Computed values

CrCoAlB₂ (Amm2, No. 38) by DFT (r2SCAN) => magnetization M 0.00 μ_B/atom
MnFeSi₂O₆ (C2/c, No. 15) by r²SCAN+U => magnetization M 0.00 μ_B/atom
CrIrBe₄ (F4̄3m, No. 216) by DFT (r2SCAN) => magnetization M 0.50 μ_B/atom
FeAsO (P2₁/c, No. 14) by DFT (r2SCAN) => magnetization M 0.00 μ_B/atom
Rb₂RuCl₆ (Fm3̄m, No. 225) by r²SCAN+rVV10 => magnetization M 0.22 μ_B/atom
MnGeF6 (P21/c) by r²SCAN+U => magnetization M 0.00 μ_B/atom
Li2SrPuBr8 (P-1) by r²SCAN+rVV10 => magnetization M 0.33 μ_B/atom
KNaRuCl6 (P-31c) by r²SCAN+rVV10 => magnetization M 0.00 μ_B/atom
AgBi₂Cl₈ (P1̄, No. 2) by r²SCAN+rVV10 => magnetization M 0.00 μ_B/atom
LiCrSnCl₆ (P3̄1c, No. 163) by r²SCAN+U => magnetization M 0.00 μ_B/atom
Tl₃Cr₂Cl₇ (I4/mmm, No. 139) by r²SCAN+U+rVV10 => magnetization M 0.67 μ_B/atom
LaFe₂Ga₃ (Cmcm, No. 63) by DFT (r2SCAN) => magnetization M 0.00 μ_B/atom
Cr₃TeI₆Cl (P3m1, No. 156) by r²SCAN+U+rVV10 => magnetization M 0.00 μ_B/atom
NiRuS4 (P21/c) by DFT (r2SCAN) => magnetization M 0.00 μ_B/atom
Y2Ni3RuAs4 (P-4m2) by DFT (r2SCAN) => magnetization M 0.06 μ_B/atom
CoNi3Pt4 (I4/mmm) by DFT (r2SCAN) => magnetization M 0.81 μ_B/atom
SrCaCo (C2/m, No. 12) by r²SCAN+rVV10 => magnetization M 0.00 μ_B/atom
trimeric TcOF₄ by r²SCAN+rVV10 => magnetization M 0.00 μ_B/atom
Y2Mn12As7 (P-6) by DFT (r2SCAN) => magnetization M 0.00 μ_B/atom
NiFe₃Sb₂(PO₄)₆ (R3, No. 146) by r²SCAN+U => magnetization M 0.00 μ_B/atom
CuMg30ZnO32 (P4/mmm) by DFT (r2SCAN) => magnetization M 0.02 μ_B/atom
Ta₂Se₃S (P6̄m2, No. 187) by r²SCAN+rVV10 => magnetization M 0.25 μ_B/atom
C15 TiFe₂ (Fd3̄m, No. 227) by DFT (r2SCAN) => magnetization M 1.13 μ_B/atom
ZrV14W (Cmmm) by DFT (r2SCAN) => magnetization M 0.00 μ_B/atom
V₄CrSi₃ (I4/mcm, No. 140) by DFT (r2SCAN) => magnetization M 0.00 μ_B/atom
CaPuGe₂O₇ (C2, No. 5) by DFT (r2SCAN) => magnetization M 0.36 μ_B/atom
Sc₃Co₄P₄ (Immm, No. 71) by DFT (r2SCAN) => magnetization M 0.00 μ_B/atom
Ni₃Rh₂ (R3̄m, No. 166) by DFT (r2SCAN) => magnetization M 0.77 μ_B/atom
Cu₂InBr₈ (C2/m, No. 12) by r²SCAN+rVV10 => magnetization M 0.09 μ_B/atom
6H-perovskite Ba₃TiIr₂O₉ by DFT (r2SCAN) => magnetization M 0.13 μ_B/atom
Cs₃Pu₂O₇ (I4/mmm, No. 139) by DFT (r2SCAN) => magnetization M 0.00 μ_B/atom
Ba₆SrMg₂ (C2/m, No. 12) by DFT (r2SCAN) => magnetization M 0.00 μ_B/atom